Calculated properties

1. KGaTe2 (C2/c, #15): HSE calculated bandgap 2.12 eV
2. Li2Zn3GeP4 (I-42m): r²SCAN net spin moment 0.00 μ_B/atom